DFT results

When a slab model of the orthorhombic Pca21 Hf0.5Zr0.5O2 (100) surface (free-standing, 6 cation layers) (P ∥ c, alternating Hf/Zr planes, 1×2 supercell, unpassivated, 2 Lu_Hf + 1 V_O per 51 Å² cell, dopants in the subsurface cation layer of the face with the lower pre-doping vacuum level) is calculated with r²SCAN+rVV10 (remark: not checked against measurements; the doped film is only metastable), the ΔE_sol for host + bixbyite Lu2O3 → Lu-doped host + monoclinic HfO2 is 0.476 eV per Lu and the doping-induced change in the work function difference between faces (initially higher vacuum-level face minus initially lower) is -0.52 eV.